When FeAsP (space group Pmn21, no. 31) is calculated with r2SCAN, the electron mass (along b) is 0.96 m_e, the electron mass (along a) is 1.1 m_e and the electron mass (along c) is 2.9 m_e.

When CrTaF6 (space group Fm-3m, no. 225) is calculated with r2SCAN+U, the electron density of states mass is 9.8 m_e, the effective density of conduction states at 300 K is 7.6e+20 per cm³, the distance to the next conduction band of its spin is 0.00 eV, the hole mass is 3.5 m_e, the hole density of states mass is 12 m_e and the effective density of valence states at 300 K is 1.1e+21 per cm³.

When RbTlGeSeS2 (space group C2/m, no. 12) is calculated with r2SCAN+rVV10, the hole mass (along b) is 0.37 m_e, the hole mass (at 4° from a) is 2.8 m_e and the hole mass (at 4° from the normal to the ab plane) is 7.9 m_e.

When Ca2PI (space group R-3m, no. 166) is calculated with r2SCAN+rVV10, the electrons per atom (filled shells, P 3p) is 5.0, the band centre from the valence band top (filled shells, P 3p) is -0.74 eV, the electrons per atom (filled shells, I 5p) is 5.7 and the band centre from the valence band top (filled shells, I 5p) is -3.57 eV.

We ran r2SCAN on Ni6Pt2Ge (space group C2/m, no. 12) and found that its formation energy is -0.1 eV/atom.

When La3Co2Zn2 (space group C2/m, no. 12) is calculated with r2SCAN, the bulk modulus is 52 GPa.

When Pd3Se2 (space group C2/c, no. 15) is calculated with r2SCAN, the plasma frequency is 3.59 eV, the rms Fermi velocity is 3.47 ×10⁵ m/s, the resistivity times mean free path is 14.9 ×10⁻¹⁶ Ω m², the lowest plasma frequency is 3.31 eV, the highest plasma frequency is 3.82 eV and the resistivity times mean free path along best axis is 13.6 ×10⁻¹⁶ Ω m².

When Tl2PbV3F12 (space group C2/m, no. 12) is calculated with r2SCAN+U, the states at Fermi level with spin-orbit coupling is 0.18 per eV per atom.

We ran r2SCAN+rVV10 on CeY2I6 (space group C2/m, no. 12) and found that its magnetic moment is 0.0 μB/atom.

We ran r2SCAN on Ta6NbW2 (space group C2/m) and found that its elastic constant (C11) is 321 GPa, its elastic constant (C12) is 169 GPa, its elastic constant (C13) is 165 GPa, its elastic constant (C22) is 321 GPa, its elastic constant (C23) is 167 GPa and its elastic constant (C33) is 315 GPa.

When SrY2Pt9 (space group R-3m, no. 166) is calculated with r2SCAN, the mean interband ε2 from 800 to 2500 nm is 44.

When Ni2PdTe3 (space group P21/m, no. 11) is calculated with r2SCAN+rVV10, the calculated band gap is 0.0 eV.

We ran r2SCAN shifted to the HSE06 gap on GdIn3S6 (space group P21/m, no. 11) and found that its refractive index at 589 nm (at 51° from c) is 2.93, its refractive index at 589 nm (along b) is 3.01 and its refractive index at 589 nm (at 28° from a) is 3.16.

We ran r2SCAN on La2Cu3Al5 (space group Ibam) and found that its electrons per atom (filled shells, La 5d) is 2.3, its band centre from the Fermi level (filled shells, La 5d) is -1.99 eV, its electrons per atom (filled shells, La 4f) is 0.1, its band centre from the Fermi level (filled shells, La 4f) is -1.65 eV, its electrons per atom (filled shells, Cu 3d) is 9.7 and its band centre from the Fermi level (filled shells, Cu 3d) is -3.34 eV.

We ran r2SCAN on CoAsTe (space group P21/c, no. 14) and found that its resistivity times mean free path along worst axis is 119 ×10⁻¹⁶ Ω m².

We ran r2SCAN on Pd3AuBi2Sb6 (space group R-3) and found that its volume is 24 Å³/atom.

When LaRhCuGaSn (space group P4/nmm, no. 129) is calculated with r2SCAN, the mean Bader basin volume (La) is 22.5 Å³, the mean Bader basin volume (Rh) is 22.4 Å³, the mean Bader basin volume (Cu) is 16.8 Å³, the mean Bader basin volume (Ga) is 15.5 Å³ and the mean Bader basin volume (Sn) is 24.6 Å³.

When PdAu2F6 (space group P-1, no. 2) is calculated with r2SCAN+rVV10 shifted to the HSE06 gap, the refractive index at 589 nm (at 44° from a) is 1.92, the refractive index at 589 nm (at 36° from b) is 2.50 and the refractive index at 589 nm (at 32° from c) is 3.67.

When NaVO(PO4) (space group P21/c, no. 14) is calculated with r2SCAN+U, the energy above hull is 0.0 meV/atom and the density is 3.49 g/cm³.

When Rb2NbSe2S (space group C2/m) is calculated with r2SCAN with spin–orbit coupling, the r2SCAN gap with the coupling is 1.11 eV.

We ran r2SCAN+rVV10 on Tl2Ce2NpS6 (space group C2/m) and found that its energy above hull is 69 meV/atom, its cohesive energy is 5.04 eV/atom, its density is 5.70 g/cm³ and its formation energy with spin-orbit coupling is -1.659 eV/atom.

When Sc4Rh5Al (space group P4/mmm) is calculated with r2SCAN, the permittivity at 633 nm (ε1) is -4.6 and the permittivity at 633 nm (ε2) is 12.

We ran r2SCAN on CaAu6Al4 (space group P-6m2, no. 187) and found that its unscreened plasma energy of free electrons is 5.56 eV, its least unscreened plasma energy over polarisations is 5.32 eV, its lowest plasmon is 10.77 eV, its plasmonic quality −ε1/ε2 at 633 nm is 0.72, its sunlight absorbed by an opaque piece is 28 % and its daylight through a 10 nm film is 25 %.

When Tl2PdCr2S6 (space group C2/m, no. 12) is calculated with r2SCAN, the hole mass (at 3° from c) is 0.36 m_e, the hole mass (along b) is 2.0 m_e and the hole mass (at 3° from the normal to the bc plane) is 2.2 m_e.